First-principles data

At the r²SCAN+rVV10 level, an amorphous solid of 57.5% CaO, 27.7% Al2O3, 7.9% SiO2, 6.9% MgO by moles (remark: a learned potential made the glass) shows a harmonic heat capacity (100 K) of 0.286 J/(g K), a harmonic heat capacity (150 K) of 0.452 J/(g K), a harmonic heat capacity (200 K) of 0.583 J/(g K), a harmonic heat capacity (250 K) of 0.683 J/(g K), a harmonic heat capacity (300 K) of 0.759 J/(g K) and a harmonic heat capacity (400 K) of 0.862 J/(g K).